compound  case  theory  remark  Eth (thermochemical, 0 K) [eV]
gas-phase dissociative electron attachment e⁻ + BMe2(dmp) → BMe2⁻ + dmp  dmp: 3-dimethylaminopropyl  r2SCAN-D4//ωB97X-D3(BJ)  not checked against measurements  4.63
gas-phase dissociative ionization e⁻ + Pt(CO)2(PMe3) → Pt(CO)(PMe3)⁺ + CO + 2 e⁻  -  B2GP-PLYP-D3(BJ)//ωB97X-D3(BJ)  not checked against measurements  8.63